First-principles data

The point defect Zn(i) in diamond cubic Si (charge +1, spin 1/2, about Td symmetry, nucleus: Si with 4 Si at 2.36 to 2.42 Å and 1 Zn at 2.47 Å, 2.47 Å from the atom with the most spin, mean of 4 alike) was studied in PBEsol on HSE06 geometries (remark: probably depends on the cell's size; the isotropic part lacks core polarization), where its ²⁹Si a_iso equals -48.5 MHz and its ²⁹Si anisotropic HFCC A_aniso (A∥ = A_iso + 2A_aniso) equals 0.25 MHz.
Within PBEsol on HSE06 geometries, the point defect Fe(Si) in 4H-SiC (4H polytype, charge -1, spin 5/2, on the hexagonal site of Si, about C3v symmetry, nucleus: Si with 4 C at 1.85 to 1.89 Å, 3.09 Å from the atom with the most spin, mean of 3 alike) (remark: the isotropic part lacks core polarization) is found to have a ²⁹Si a_iso of -5.85 MHz and a ²⁹Si anisotropic HFCC A_aniso (A∥ = A_iso + 2A_aniso) of -0.65 MHz.